DFT results

Within DFT (r2SCAN), lithium metatantalate (LiTaO₃) (space group Amm2, orthorhombic) is found to have a computed minimum direct energy gap of 4.197 eV. Measurements on LiTaO3 (R3c) find a smallest direct gap of 4.9 eV (298 K).